DFT results

Crystal, Space group, Case, Functional, Remark, Surface energy σ [J m⁻²]
K2CdSnS4, No. 5, "(100) surface plane, thickness t = 17.7 Å", LDA, doubtful: it includes the strain energy of another functional's geometry, 0.34
ZrIn2Al, No. 139, "(100) surface plane, thickness t = 6.2 Å", r2SCAN, -, 1.37
Pd3Te2, No. 63, "(110) surface plane, thickness t = 3.7 Å", HSE06, doubtful: it includes the strain energy of another functional's geometry, 0.69
Ti3Te4, C2/m, "(110) surface, 3.6 Å film", HSE06, doubtful: it includes the strain energy of another functional's geometry, 0.61
In3Ga2PAs4, Cm, "(010) surface, 6.2 Å film", LDA, doubtful: it includes the strain energy of another functional's geometry, 0.76
Co2Ni3, No. 139, "(110) surface plane, thickness t = 3.4 Å", PBEsol, -, 2.74
Ir4Ni5, I4/mmm, "(110) surface, 22.0 Å film", PET-OMat-S (machine-learned potential), -, 2.50
BaLaNi2As2, No. 164, "(11-20) surface plane, thickness t = 6.2 Å", PBEsol, -, 1.17